Computed values

r2SCAN+rVV10 run on α-cristobalite SiO2(101) with a single-silanol density of 4.9 nm⁻², band of the skeletal bend at C bonded to three C and Ru (the 3rd highest in wavenumber of 4 such; 2 modes per cell) at the reacting site after the step O-H* + Ru(EtCp)(dmpd) → O-Ru(dmpd)* + EtCpH (dmpd = 2,4-dimethylpentadienyl), slab model with a cell area of 1.6 nm² (remark: the product may have lower forms) finished: portion of the band attributable to the stated motion = 45 %